Li6LaSb2As (R3m) (start: r²SCAN) was studied in GW (G0W0 from r2SCAN), where its calculated E_gap equals 0.88 eV.

Sc2GeTe4 (C2/m) was studied in HSE06 hybrid DFT, where its calculated E_gap equals 0.80 eV.

Within DD-RSH-CAM with spin-orbit coupling, K2Ba5Mg3H18 (R-3m) is found to have a calculated E_gap of 3.52 eV.

Sr23SiO24 (Amm2) was studied in G0W0 with spin-orbit coupling, where its calculated E_gap equals 3.67 eV.

LiTi4S8 (F-43m) was studied in r2SCAN meta-GGA, where its calculated E_gap equals 0.00 eV.

Within DD-r2SCANH with spin-orbit coupling, Hf12O23 (P1) is found to have a calculated E_gap of 3.15 eV.

Th2CdZnAs2N2 (R-3m) was studied in r2SCAN+rVV10, where its calculated E_gap equals 0.77 eV.

Within HSE06 hybrid DFT, Mg2SeS (P-6m2) is found to have a calculated E_gap of 3.46 eV.

Within HSE06 hybrid DFT, Mg4CdS5 (I4/m) is found to have a calculated E_gap of 3.01 eV.

Within DD-r2SCANH with spin-orbit coupling, YInS2 (R-3m) is found to have a calculated E_gap of 1.83 eV.

Within HSE06 hybrid DFT, Au17GaAl18S36 (Amm2) is found to have a calculated E_gap of 1.41 eV.

Pr4NiSb4 (P-4m2) was studied in r2SCAN meta-GGA (remark: 4f levels left out), where its calculated E_gap equals 0.00 eV.

Within HSE06 hybrid DFT, Si39C41 (Cm) is found to have a calculated E_gap of 2.84 eV.

When SnS2 (hexagonal, P-3m1) is measured, the band gap is 2.3 eV. Within HSE06 hybrid DFT, SnS2 (P-3c1) is found to have a calculated E_gap of 2.38 eV.

Mo2Re3O2N8H5 (Cm) was studied in r2SCAN+rVV10, where its calculated E_gap equals 0.37 eV.

Li2Mg22N7F25 (Amm2) was studied in HSE06 hybrid DFT, where its calculated E_gap equals 5.19 eV.

BaCaU2Pt4 (P2/c) was studied in r2SCAN meta-GGA, where its calculated E_gap equals 0.00 eV.

Measurements on Al2O3 (α, R-3c) find a band gap of 8.8 eV (300 K). bixbyite Al2O3 was studied in HSE06 hybrid DFT, where its calculated E_gap equals 7.32 eV.

Within r2SCAN meta-GGA, Ni3Nb7O20 (P-1) is found to have a calculated E_gap of 0.55 eV.

Within HSE06 hybrid DFT, SrLaInS4 (Pnma) is found to have a calculated E_gap of 2.57 eV.

ZrTiFeNiSb2 (R3m) was studied in HSE06 hybrid DFT, where its calculated E_gap equals 1.51 eV.

In experiments on SiO2 (amorphous), the band gap is 8.9 eV (approximate). Within r2SCAN meta-GGA, SiO2 (I41/amd) is found to have a calculated E_gap of 6.53 eV.

Within HSE06+D3, Ag2ZnSnTe4 (I-4) is found to have a calculated E_gap of 1.01 eV.

CaYHf2N4 (R-3m) was studied in r2SCAN meta-GGA, where its calculated E_gap equals 0.00 eV.